DFT results

At the Boltzmann equation in r2SCAN+U level, BaCu2GeO4 (#142) (temperature: 300) shows an average lattice thermal conductivity at room temperature from the Boltzmann transport equation with r2SCAN+U of 1.52 W/(m K), a lattice thermal conductivity along the least conductive direction at room temperature (BTE, r2SCAN+U) of 1.27 W/(m K), a lattice thermal conductivity anisotropy κ_max/κ_min at room temperature (r2SCAN+U, BTE) of 1.61, a mean fractional phonon linewidth ⟨Γ/ω⟩ at room temperature from r²SCAN+U of 4.4 % and a r2SCAN+U coherence fraction κC/(κP + κC) at room temperature of 31 %.
According to r2SCAN+rVV10, the (11-20) surface of SnGeSb2Te2 (P3m1) has a surface formation energy of 0.5 J/m^2.
According to DFT-r2SCAN, K2Mo3ReO12 (R-3m) has a D_calc of 5.44 g cm⁻³, a decomposition energy (negative if stable) of 41 meV atom⁻¹, a cohesive energy of the solid of 5.42 eV/atom and a DOS at the Fermi level of 0.13 per eV per atom.
According to DFT-r2SCAN, a (111) slab of Sr4LaPt2 (#15) has a WF of 2.5 eV.
According to DFT-r2SCAN, K5Na2LiSi8 (#19) has an a-axis lattice thermal conductivity at room temperature (r2SCAN, phonon BTE) of 0.54 W/(m K), a κph(300 K) parallel to b from the Peierls–Boltzmann equation at the r²SCAN level of 0.48 W/(m K), a c-axis lattice thermal conductivity at room temperature from the Boltzmann transport equation with r2SCAN of 0.47 W/(m K), a MFP below which phonons contribute 50% of κ_lat at room temperature (r²SCAN, BTE) of 12.9 nm, a lattice contribution to the thermal conductivity at room temperature (directional average, single isotope per element, r2SCAN + BTE) of 0.50 W/(m K) and a four-phonon scattering rate of heat-carrying phonons normalized to their total rate at room temperature (Boltzmann equation, r2SCAN functional) of 10.0 %.
According to DFT-r2SCAN, DyMg2Rh3 (#123) has an atomic volume of 16 Å³/atom.
At the r2SCAN+rVV10, from the Fermi surface level, SnSb4 (#166) shows a mean plasma energy ħω_p of 9.66 eV.
At the DFT-r2SCAN level, Sn4O7 (#14) shows a D_calc of 6.55 g cm⁻³, a decomposition energy (negative if stable) of 5 meV atom⁻¹ and a cohesive energy of the solid of 4.77 eV/atom.
At the Boltzmann equation in PET-OMat, on a structure that the potential relaxed and DFT didn't level, CuPtO2 (#53) (temperature: 300) (remark: without scattering by spins) shows a lattice thermal conductivity along the b axis at room temperature from the Boltzmann transport equation with a machine-learning potential of 18.78 W/(m K) and a κph ∥ c (300 K, BTE, ML potential) of 27.43 W/(m K).
At the DFT-r2SCAN level, RuAl3 (I4/mmm) shows a B0 of 158 GPa.
At the HSE06+D3 level, (SOF3)(BF4) (#160) shows a net magnetization of 0.0 Bohr magnetons per atom.
According to DFT-PBEsol, Ti3Ni20P6 (#225) has a B0 of 219 GPa.
According to Boltzmann equation in r2SCAN, ZnThN2 (Pnma) has an off-diagonal fraction κOD/κL at room temperature (BTE, r2SCAN) of 4.68 %, a lattice thermal conductivity anisotropy ratio κ_max/κ_min at room temperature (BTE, r2SCAN) of 1.60, a r2SCAN BTE phonon thermal conductivity κph in the direction of poorest heat conduction at room temperature of 4.80 W/(m K), an average frequency-normalised phonon linewidth at room temperature (Boltzmann transport, r2SCAN) of 2.65 % and an average lattice thermal conductivity at room temperature (r2SCAN) of 5.9 W/(m K).
According to strained cells' levels (r2SCAN, without spin-orbit coupling), cadmium telluride (CdTe) (#181) has a deformation potential constant for holes of 2.1 eV.
At the DFT-r2SCAN level, BaGe3 (#194) shows a net magnetization of 0.0 Bohr magnetons per atom.
At the HSEsol level, RbAgCu2Cl4 (#23) shows a net magnetization of 0.0 Bohr magnetons per atom.